formula  system  theory  remark  Franck–Condon level for +1 → 0 above the valence band top of 4H-SiC [eV]  ionic relaxation energy in charge state 0 after a vertical transition from charge state +1 [eV]  ΔQ between the relaxed geometries of charge states +1 and 0 [amu^½ Å]
C interstitial near the interface of SiO₂ on both c-plane faces of 4H-SiC (model no. 3)  interface 1, 4H-SiC(0001) (Si face) against a-SiO₂, site 4.8 Å into the SiO₂, nearest neighbours 1 O + 1 Si for charge +2 and 1 O + 2 Si for charge -2  HSE06 hybrid DFT  one site in one model; one charge is only metastable; includes a wider rearrangement of the stack; the defect moves or rebonds away from this site; its depth differs with its charge; this method missed its lab check; includes rebonding  1.41  1.50  15.4